With optB88-vdW, we obtain for monoclinic InGa₅P₂As₄ (Cm) a calculated electronic gap between occupied and empty levels of 0.018 eV.
Calculations on trigonal ordered Sn₀.₂₅Si₀.₂₅Ge₀.₅ (P3m1) with hybrid DFT (HSE06) yield a calculated electronic gap between occupied and empty levels of 0.072 eV.
Calculations on a vanadium-on-tin substitution in 1T-SnSe₂ (V doping level: 25%) with HSEsol (remark: doubtful: the moment doesn't fit the electron count, so bands are partly filled on this k-mesh) yield a calculated electronic gap between occupied and empty levels of 0.000 eV, a total spin magnetic moment of the cell of 1.81 Bohr magnetons and a highest spin moment of any atom of 1.865 Bohr magnetons.
With BEEF-vdW, we obtain for a neutral Cu-on-Si antisite in Cu2MnSiS4 (I-42m) (32-atom cell) a calculated electronic gap between occupied and empty levels of 0.000 eV.
With rev-vdW-DF2, we obtain for a chlorine-on-selenium substitution (site 4 of 6) in monoclinic HfZr₃Se₆Te₂ (Cm) (1/24 substitution) a calculated electronic gap between occupied and empty levels of 0.000 eV.
With HSE12, we obtain for Rh substituting for Mg (site 1 of 2) in Mg2SiO4 (P-3m1) (1 in 12) a calculated electronic gap between occupied and empty levels of 3.102 eV, a total spin magnetic moment of the cell of 1 Bohr magnetons and a highest spin moment of any atom of 0.852 Bohr magnetons.
Calculations on a neutral missing fluorine atom (site 1 of 2) in rhombohedral Li₂PbF₆ (R3) (supercell of 36 atoms) with RS-DDH yield a calculated electronic gap between occupied and empty levels of 3.987 eV, a total spin magnetic moment of the cell of 1 Bohr magnetons and a highest spin moment of any atom of 0.204 Bohr magnetons.
Calculations on an indium-on-cadmium substitution (next to 3 S and 1 Te) in trigonal MgCd₂STe₂ (P3m1) (1/8 substitution) with hybrid DFT (HSE06) yield a calculated electronic gap between occupied and empty levels of 0.000 eV.
Calculations on a bismuth-on-sulfur substitution in tetragonal CuIn₃P₂S₂ (P-4m2) (1/8 substitution) with hybrid DFT (HSE06) yield a calculated electronic gap between occupied and empty levels of 0.000 eV.
With DFT (PBEsol), we obtain for a neutral gallium-on-indium antisite defect (site 1 of 4) in orthorhombic In₄GaAs₄Sb (Imm2) (supercell of 30 atoms) a calculated electronic gap between occupied and empty levels of 0.000 eV.
Calculations on Zn substituting for Ge (site 2 of 2) in Co2GeSi (R3) (1 in 8) with r2SCAN+rVV10 (remark: doubtful: the moment doesn't fit the electron count, so bands are partly filled on this k-mesh) yield a calculated electronic gap between occupied and empty levels of 0.000 eV.
Calculations on a nitrogen-on-phosphorus substitution (site 1 of 4) in monoclinic Ga₅AlP₄As₂ (Pm) (1/8 substitution) with DFT-LDA yield a calculated electronic gap between occupied and empty levels of 0.023 eV.
Calculations on a platinum-on-boron substitution in cubic BAs (1/27 substitution) with DFT (r2SCAN) yield a calculated electronic gap between occupied and empty levels of 0.000 eV.
With DFT (PBEsol), we obtain for a vanadium-on-silicon substitution in chalcopyrite CdSiSb₂ (1/8 substitution) (remark: doubtful: the moment doesn't fit the electron count, so bands are partly filled on this k-mesh) a calculated electronic gap between occupied and empty levels of 0.000 eV.
Calculations on a neutral missing phosphorus atom (next to 3 Ca and 4 Mg) in trigonal CaMg₅P₄ (P-3m1) (supercell of 40 atoms) with hybrid DFT (HSE06) yield a calculated electronic gap between occupied and empty levels of 0.000 eV.
Calculations on a neutral Cd interstitial in MgCd2ZnSe4 (P-42m) (32-atom cell) with DD-r2SCANH yield a calculated electronic gap between occupied and empty levels of 1.554 eV.
Calculations on an indium-on-tungsten substitution in a sheet of WMoS₃Se (1/6 substitution) with hybrid DFT (HSE06) yield a calculated electronic gap between occupied and empty levels of 0.813 eV, a total spin magnetic moment of the cell of 1 Bohr magnetons and a highest spin moment of any atom of 0.476 Bohr magnetons.
With r2SCAN+rVV10, we obtain for a neutral missing tin atom (site 2 of 3) in monoclinic ordered SnS₀.₂Te₀.₈ (C2/m) (supercell of 30 atoms) a calculated electronic gap between occupied and empty levels of 0.000 eV.
With DFT (r2SCAN), we obtain for orthorhombic MnPt₃O₆ (Cmmm) (remark: not the ground state) a calculated electronic gap between occupied and empty levels of 0.132 eV.
With DFT (PBEsol), we obtain for neutral boron at an interstitial site in orthorhombic CaPtP (Pmc2₁) (supercell of 24 atoms) a calculated electronic gap between occupied and empty levels of 0.000 eV.
Calculations on Co substituting for Si (site 3 of 7) in Ge5Si7 (Pmm2) (1 in 28) with hybrid DFT (HSE06) (remark: doubtful: the run may have ended in a false, metastable or unconverged electronic or spin state) yield a calculated electronic gap between occupied and empty levels of 0.000 eV.
Calculations on a lead-on-arsenic substitution (site 4 of 6) in monoclinic BaAs₂ (Pc) (1/24 substitution) with DFT (PBEsol) yield a calculated electronic gap between occupied and empty levels of 0.000 eV.
Calculations on Sn substituting for Sb (site 2 of 2) in GaAl3P2Sb2 (Cm) (1 in 12) with hybrid DFT (HSE06) yield a calculated electronic gap between occupied and empty levels of 0.000 eV.
With DFT-LDA, we obtain for an iridium-on-gallium substitution in rhombohedral GaS (R-3m) (1/14 substitution) a calculated electronic gap between occupied and empty levels of 0.179 eV.
Calculations on a gallium-on-antimony substitution (6-fold site) in rhombohedral Sb₄Te₃ (R-3m) (1/16 substitution) with DFT (r2SCAN) yield a calculated electronic gap between occupied and empty levels of 0.000 eV.
With DSH, we obtain for a neutral missing oxygen atom (site 5 of 5) in orthorhombic TaVO₅ (Pmc2₁) (supercell of 28 atoms) a calculated electronic gap between occupied and empty levels of 3.539 eV, a total spin magnetic moment of the cell of 2 Bohr magnetons and a highest spin moment of any atom of 0.832 Bohr magnetons.
Calculations on orthorhombic HfSiC₂ (Pmc2₁) with DFT (PBEsol) yield a calculated electronic gap between occupied and empty levels of 0.026 eV.
Calculations on Be substituting for Cu in Cu2O (Pn-3m) (12.5% Be) with DFT (PBEsol) yield a calculated electronic gap between occupied and empty levels of 0.000 eV and a calculated maximum bandgap in the neighbourhood of the Fermi energy of 0.737 eV. In the lab, undoped Cu2O (cuprite, Pn-3m) shows a band gap of 2.0 eV.
With DFT (r2SCAN), we obtain for a sulfur-on-arsenic substitution (site 2 of 2) in monoclinic Ga₇PAs₂Sb₄ (Cm) (1/6 substitution) a calculated electronic gap between occupied and empty levels of 0.000 eV.
With AM05, we obtain for Bi substituting for Te in Pb2CdSeTe2 (P-3m1) (1 in 8) a calculated electronic gap between occupied and empty levels of 0.000 eV.
Calculations on neutral lithium at an interstitial site in trigonal Te (supercell of 27 atoms) with DFT-LDA yield a calculated electronic gap between occupied and empty levels of 0.000 eV.
Calculations on a neutral niobium-on-bismuth antisite defect in tetragonal Ba₂BiNbO₆ (I4/m) (supercell of 40 atoms) with HISS yield a calculated electronic gap between occupied and empty levels of 0.000 eV, a total spin magnetic moment of the cell of 2 Bohr magnetons and a highest spin moment of any atom of 0.811 Bohr magnetons.